compound, space group, case, theory, mean atomic volume [Å3/atom]
ordered Sc0.5Al0.5N, R-3m, +1% biaxial strain in the (0001) plane, r2SCAN meta-GGA, 10.0